With r2SCAN meta-GGA, we obtain for the W–Al complex (W(Hf)–Al(Hf)) in monoclinic hafnium(IV) oxide (q = +1) (remark: such values missed their lab check) an initial-state O 1s core-level shift (CLS, binding-energy scale) from pristine bulk for one atom in the shell 2.9 Å from the defect center, higher in value of the shell's 2 site classes of 0.20 eV, an O 1s binding energy shift from the defect-free crystal in the initial-state approximation, for one atom 3.1 Å from the defect centre (lower value of 2 site types at this distance) of -0.05 eV, an initial-state O 1s core-level shift (CLS, binding-energy scale) from pristine bulk for one atom in the shell 3.1 Å from the defect center, higher in value of the shell's 2 site classes of 1.05 eV, a defect-induced change in the 1s binding energy of one oxygen atom 3.2 Å from the center of the defect (initial-state model, relative to the perfect crystal) of 0.51 eV, an O 1s binding energy shift from the defect-free crystal in the initial-state approximation, for one atom 3.7 Å from the defect centre (lower value of 2 site types at this distance) of 0.01 eV and an initial-state O 1s core-level shift (CLS, binding-energy scale) from pristine bulk for one atom in the shell 3.7 Å from the defect center, higher in value of the shell's 2 site classes of 0.77 eV.